According to MACE-MPA-0 (machine-learned potential), La3Y3Zn3Mg2Al (space group Imm2) has a lowest zone-center optical phonon frequency (negative if imaginary) of 44.02 cm^-1. According to MACE-MPA-0 (machine-learned potential), LaBiCu2O2Te2 (space group P4mm) (in the LaYCu2O2Te2 lattice) has a lowest zone-center optical phonon frequency (negative if imaginary) of 29.77 cm^-1. According to GFN1-xTB (tight binding), rock-salt InN (space group Fm-3m) (-1% uniaxial strain along [111]) has a lowest zone-center optical phonon frequency (negative if imaginary) of 256.9 cm^-1. According to HSE12s, PdAgZn (space group I4mm) (remark: doubtful: it relaxed to a cell whose proportions differ from the given one's by over 8%) has a lowest zone-center optical phonon frequency (negative if imaginary) of 113.2 cm^-1.